Simulation summary

Task: estimate the HISS result for an O vacancy with added 2 F near the interface of amorphous SiO2 on amorphous InGaZnO4 (model 2) (0.5 Å into the amorphous InGaZnO4 from interface 1) (remark: one site in one model; includes a wider rearrangement of the stack; a lower structure may be missing; not checked against measurements).
Answer: passivation reaction energy referenced to F2 molecules, with the Fermi level at mid-gap of amorphous InGaZnO4 (negative = exothermic) -6.23 eV and ΔE for passivation by 2 HF with H2 released, negative if exothermic, E_F at mid-gap of a-InGaZnO4 -0.15 eV